Computed values

Calculations on SiO adsorbed on NiAl(110) exposing both Al and Ni atoms with rev-vdW-DF2 yield a shortest bond from adsorbate O to surface Al of 1.82 Å, a shortest bond from adsorbate Si to surface Ni of 2.32 Å, a shortest bond from adsorbate Si to surface Al of 2.62 Å and a O-Si bond length within the adsorbate of 1.64 Å.